Calculated properties

formula	system	method	remark	result
amorphous SiO2 with 4.1 OH per nm²	reaction O-H* + Ru(tmm)(CO)3 → O-Ru(CO)3(tmm·H)* (Ru(tmm)(CO)3 = tricarbonyl(trimethylenemethane)ruthenium) at a full inhibitor layer of trimethoxy(phenyl)silane (bound by SiPh(OMe)3 + H* → SiC8H11O2* + CH4O; 2.1 per nm²), less one molecule per cell,, 1.45 nm² cell, gas at 10 Pa	transition-state theory on ωB97M-V//r2SCAN+rVV10	not checked against measurements; from a constrained structure, not a true saddle; one patch of a glass that a learned potential made; the reference layer relaxed to a lower form; the slab has a lower form; with estimated vibrations	Arrhenius activation energy at 250 °C, relative to the adsorbed state 1.63 eV; log10(k/s⁻¹) from the adsorbed state at 250 °C -3.7; log10 of the reverse rate constant in s⁻¹ at 250 °C -2.4; log10 of the site-normalised forward rate (s⁻¹) at 250 °C, reverse step neglected -10.2
amorphous Si3N4 with 4.3 NH2 and 4.3 NH per nm²	reaction N-H* + SiH3Cl → N-SiH3* + HCl, 1.16 nm² cell, gas at 10 Pa	transition-state theory on HSE06-D3(BJ)//r2SCAN+rVV10	r2SCAN+rVV10 missed its lab check on sticking probabilities; its edge-sharing tetrahedra may be unusually reactive; one patch of a glass that a learned potential made; the slab has a lower form	Arrhenius activation energy at 250 °C, relative to the adsorbed state 0.68 eV; log10(k/s⁻¹) from the adsorbed state at 250 °C 6.4; log10 of the reaction probability per impingement at T = 250 °C -2.0